When tricarbonyl(trimethylenemethane)ruthenium adsorbed on a full inhibitor layer of benzotriazole (bound by benzotriazole + OH* → C6H4N3* + H2O; 2.1 per nm²) on a-SiO$_{2}$ with a surface OH coverage of 4.1 per nm² (1.45 nm² cell) is calculated with rev-vdW-DF2//r2SCAN+rVV10 (remark: not checked against measurements; one patch of a glass that a learned potential made; the slab has a lower form), the molecular E$_{ads}$, negative for exothermic adsorption is -0.71 eV.